Within DFT-r2SCAN, a Zn atom (bonded to 5 O; 2.76 Å from the defect) at interstitial H (charge -1; as H on metal; nearest metals Zn at 1.7 Å, In at 1.8 Å, Zn at 2.8 Å, In at 2.8 Å and Ga at 2.9 Å) in a-InGaZnO<sub>4</sub> (remark: not checked against measurements; a learned potential made the glass; usually not the lowest form at this charge; without the cell's charged background, about 0.2 eV higher per unit of positive charge; with the core hole its sign may differ) is found to have an initial-state ΔBE(Zn 1s) vs. the Zn mean in the defect-free film of -0.24 eV and an initial-state Zn 1s core-level binding energy shift relative to the same atom in the defect-free structure of -0.11 eV.